{"formula": "C2H3N", "sg": "P21/c", "case": "at 1.5 GPa", "xc": "HSE06+D3(BJ)", "remark": "doubtful", "m_h* (harmonic average over directions) [m_0]": 3.918}
{"formula": "LiAgIn2Se4", "sg": "I-4, No. 82", "case": "+2% biaxial strain parallel to (100), zero out-of-plane strain", "xc": "PBEsol", "m_h* (harmonic average over directions) [m_0]": 0.279, "strain energy per atom [meV atom⁻¹]": 5.619, "average in-plane stress (tensile positive) [GPa]": 1.626}
{"formula": "C3H3N7O3", "sg": "P-1, No. 2", "case": "+1.6% biaxial strain parallel to (100), zero out-of-plane strain", "xc": "r2SCAN+D3(BJ)", "m_h* (harmonic average over directions) [m_0]": 4.361, "strain energy per atom [meV atom⁻¹]": 0.507, "average in-plane stress (tensile positive) [GPa]": 0.423}
{"formula": "Mg3HgZn3S7", "sg": "R3m, No. 160", "xc": "r2SCAN", "m_h* (harmonic average over directions) [m_0]": 0.585}
{"formula": "Sn4HfS4Se6", "sg": "P3m1, No. 156", "case": "using the Sn4GeS4Se6 cell parameters", "xc": "rev-vdW-DF2", "m_h* (harmonic average over directions) [m_0]": 0.760}
{"formula": "HoLa2O4Cl", "sg": "P4/mmm, No. 123", "xc": "r2SCAN", "m_h* (harmonic average over directions) [m_0]": 1.545, "largest on-site spin moment [Bohr magnetons]": 3.893}
{"formula": "C30H12O4", "sg": "P-1, No. 2", "xc": "HSE06+D3(BJ)", "remark": "doubtful", "m_h* (harmonic average over directions) [m_0]": 1.874}
{"formula": "post-aragonite CaCO3", "sg": "Pmmn", "xc": "r2SCAN+rVV10", "m_h* (harmonic average over directions) [m_0]": 1.426}
{"formula": "MgHg2Zn3S6", "sg": "Cm, No. 8", "xc": "PBEsol", "m_h* (harmonic average over directions) [m_0]": 0.371}
{"formula": "BiMoN3", "sg": "Ama2, No. 40", "case": "-2% axial strain in the [100] direction", "xc": "PBEsol", "m_h* (harmonic average over directions) [m_0]": 0.433, "strain energy per atom [meV atom⁻¹]": 3.983, "uniaxial tensile stress (negative in compression) [GPa]": -4.100}
{"formula": "Zn3STe2", "sg": "P3m1", "case": "+1% uniaxial strain along [1-100], other dimensions held", "xc": "PBEsol+D3", "m_h* (harmonic average over directions) [m_0]": 0.257}
{"formula": "PdHgF6", "sg": "R-3", "xc": "PBEsol", "remark": "doubtful", "m_h* (harmonic average over directions) [m_0]": 3.058}